r²SCAN gives TiReSi (space group P-62m) (remark: without LO-TO splitting) a highest Γ-point phonon frequency of 483 cm-1.
GGA-PBE gives β-O2Pt (remark: without LO-TO splitting) a highest Γ-point phonon frequency of 669 cm-1. Experimentally, O2Pt (α, P-3m1) has a highest zone-centre phonon of 560 cm⁻¹ (Eg, highest of Raman-active modes only, Raman scattering).
GGA-PBE predicts that HfMoN2 (space group P-6m2, no. 187) (remark: without LO-TO splitting) has a highest Γ-point phonon frequency of 520 cm-1.
GGA-PBE gives ordered Mg0.5Zn0.5O (space group R-3m, no. 166) (+1.5% biaxial strain parallel to (0001)) (remark: without LO-TO splitting) a highest Γ-point phonon frequency of 507 cm-1.